First-principles data

Calculations on BHfN₄Zr₄ (space group Cm) with PET-MAD-S 1.6 (machine-learned potential) yield an aggregate shear-wave velocity VS of 4.339 km/s and a θD from the mean sound velocity of 615.1 K.